{"formula": "SrNi2SnSb", "sg": "P4/nmm", "xc": "r²SCAN", "plasma frequency [eV]": 4.56, "v_F,rms [×10⁵ m/s]": 5.50, "ρλ [×10⁻¹⁶ Ω m²]": 13.5, "minimum plasma frequency [eV]": 4.05, "Drude plasma energy (maximum over directions) [eV]": 4.80, "ρλ along the most favorable axis [×10⁻¹⁶ Ω m²]": 12.2}
{"formula": "In2SnO5", "sg": "Cmcm", "xc": "r²SCAN", "m_e*[001] [m_0]": 0.22, "electron effective mass along b [m_0]": 0.24, "electron m* (∥ a) [m_0]": 0.25}
{"formula": "demicheleite-(I) (bismuth sulfoiodide)", "xc": "r²SCAN+rVV10 shifted to the HSE06 gap", "theoretical offset of the absorption onset above the band gap [eV]": 0.04, "threshold energy for direct absorption of 10 per micrometer [eV]": 2.83, "direct optical absorption coefficient α at λ = 589 nm [per μm]": 0.00, "η_max of an ideal 0.5 μm thick solar cell (direct transitions only) [%]": 12.0}
{"formula": "monoclinic lutetium oxide", "sg": "C2/m", "xc": "r²SCAN", "first-neighbor distance r(Lu–O) [Å]": 2.14}